r2SCAN gives Ba$_6$CuAg$_2$ (P2$_1$/c, monoclinic) a Ba 5d PDOS at E$_F$ (states/eV/Ba atom) of 0.84, a Cu 3d PDOS at E$_F$ (states/eV/Cu atom) of 0.033 and an Ag 4d PDOS at E$_F$ (states/eV/Ag atom) of 0.018.
r²SCAN with spin–orbit coupling predicts that C$_8$H$_{12}$N$_6$O$_4$ (P2$_1$/c, monoclinic) has a r²SCAN bandgap including SOC of 5.36 eV.
r2SCAN predicts that ScTa$_3$C$_4$ (Cmmm, orthorhombic) has an unscreened Drude plasma energy of 5.86 eV, a lowest bare plasma energy over all polarisations of 5.57 eV, an energy of the lowest-lying plasmon of 22.73 eV, an opaque-surface solar absorptance α$_{sol}$ of 44 %, a T$_{lum}$ (film thickness 10 nm) of 51 % and a hyperbolic bandwidth of 0.00 eV.
r2SCAN gives BaMg2Ag4Zn (R-3m) an average Bader volume per Ba atom of 31.3 Å3, an average Bader volume per Mg atom of 8.1 Å3, an average Bader volume per Ag atom of 29.6 Å3 and an average Bader volume per Zn atom of 15.3 Å3.
r2SCAN predicts that LiRuF$_6$ (R$\bar{3}$, rhombohedral) has a V$_{zz}$(Li) of -0.016 ×10²¹ V/m², an electric field gradient asymmetry η at the lithium nucleus of 0.00, a modulus of the lithium nuclear quadrupole coupling e²Qq/h of 0.016 MHz, a position of the highest-frequency peak in the lithium NQR spectrum of 0.008 MHz, a V$_{zz}$(Ru) of -0.40 ×10²¹ V/m² and an electric field gradient asymmetry η at the ruthenium nucleus of 0.11.
r²SCAN with spin–orbit coupling gives TiMnIrGe (F$\bar{4}$3m, cubic) a r²SCAN bandgap including SOC of 0.47 eV.
r2SCAN predicts that Ca$_3$NiP$_2$ (Pnma, orthorhombic) has a volume per atom of 21 Å3/atom.
r2SCAN gives ScMgPdZn (F$\bar{4}$3m, cubic) a Mg–Pd nearest-neighbor distance of 2.82 Å, a Sc–Pd nearest-neighbor distance of 2.82 Å and a Sc–Zn nearest-neighbor distance of 2.82 Å.
r2SCAN predicts that RhCu$_2$Au (I4/mmm, tetragonal) has a formation energy per atom of 0.0 eV/atom.
r2SCAN gives CuAu$_5$ (Cmmm, orthorhombic) a Cu 3d PDOS at E$_F$ (states/eV/Cu atom) of 0.092 and an Au 5d PDOS at E$_F$ (states/eV/Au atom) of 0.090.
r²SCAN+rVV10 predicts that Na$_2$AgSbCl$_8$ (P2/m, monoclinic) has a 4d orbital population per Ag atom (occupied states) of 9.8, an occupied Ag 4d band centre relative to the VBM of -2.00 eV, a 5s orbital population per Sb atom (occupied states) of 0.9, an occupied Sb 5s band centre relative to the VBM of -10.06 eV, a 5p orbital population per Sb atom (occupied states) of 2.1 and a 3p orbital population per Cl atom (occupied states) of 5.5.
r2SCAN predicts that Mg10Zn3Ga3 (P-62m) has a formation energy per atom of -0.1 eV/atom.
HSE06 predicts that MnTa$_4$Se$_8$ (P6$_3$/mmc, hexagonal) has a calculated bandgap of 0.0 eV.
r2SCAN predicts that Hf$_2$Ni$_{12}$Si$_7$ (P$\bar{3}$, trigonal) has a C11 of 301 GPa, a C12 of 135 GPa, a C13 of 168 GPa, a C33 of 236 GPa, a C44 of 92.6 GPa and a C14 of -10.4 GPa.
r2SCAN gives Ti$_3$Nb$_3$Sn$_2$ (R32, rhombohedral) a mean Bader charge on titanium atoms of 0.98 e, a mean Bader charge on niobium atoms of -0.07 e and a mean Bader charge on tin atoms of -1.35 e.
r2SCAN predicts that YbHf2H7 (I4mm) has an imaginary part of the dielectric constant due to interband transitions at 3 eV of 8.3 and an imaginary part of the dielectric constant due to interband transitions at 5 eV of 4.7.
r2SCAN gives Pd$_8$AuSn$_6$ (R$\bar{3}$, rhombohedral) a Pd 4d PDOS at E$_F$ (states/eV/Pd atom) of 0.23, an Au 5d PDOS at E$_F$ (states/eV/Au atom) of 0.10, a Sn 5s PDOS at E$_F$ (states/eV/Sn atom) of 0.099 and a Sn 5p PDOS at E$_F$ (states/eV/Sn atom) of 0.40.
r²SCAN shifted to the HSE06 gap with spin–orbit coupling predicts that Pb3(AsO4)Br3 (R3m) has a threshold energy for direct absorption of 1 per micrometer of 3.89 eV, a calculated E$_{onset}$ − E$_g$ of 0.08 eV, a threshold energy for direct absorption of 10 per micrometer of 4.18 eV, an α$_{dir}$(589 nm) of 0.00 per μm and an ideal solar cell efficiency for a 0.5 μm thick absorber with direct absorption only of 0.1 %.
r2SCAN predicts that CuCrTaS$_4$ (Imma, orthorhombic) has an absolute local spin moment on Cr including SOC of 2.69 Bohr magnetons.
r²SCAN shifted to the HSE06 gap with spin–orbit coupling gives FrSbF6 (R-3) a refractive index in the long-wavelength limit of 1.46, an electronic contribution to the dielectric constant of 2.12, a refractive index at 589 nm of 1.46, a long-wavelength birefringence of 0.008, a Δn at 589 nm of 0.008 and an Abbe value of 83.
HSE06 gives NaMgPSO$_3$·9H$_2$O (P2$_1$, monoclinic) a calculated bandgap of 5.7 eV.
r²SCAN+rVV10 predicts that K$_4$Ce$_3$InSe$_8$ (R$\bar{3}$m, rhombohedral) has a plasma energy of 0.90 eV, a Fermi velocity v$_F$ (rms) of 1.50 ×10⁵ m/s, a product of resistivity and mean free path of 229 ×10⁻¹⁶ Ω m², a lowest plasma frequency ω$_p$ of 0.37 eV, a Drude plasma energy (maximum over directions) of 1.07 eV and a ρ × λ (best axis) of 163 ×10⁻¹⁶ Ω m².
r²SCAN+rVV10 predicts that BaYAlSe$_4$ (P2$_1$/m, monoclinic) has a ρ of 4.88 g/cc.
r²SCAN+rVV10 gives BaCoSi (P4/nmm) (remark: metallic, and in good metals electrons carry most of the heat) a ratio of bulk to shear moduli (K/G) of 1.88, a speed of sound (longitudinal) of 3.41 km s⁻¹, a transverse sound velocity of 1.90 km s⁻¹, an average sound speed v$_{avg}$ of 2.12 km s⁻¹, a Debye temperature of 215 K and a minimum phonon thermal conductivity of 0.47 W m⁻¹ K⁻¹.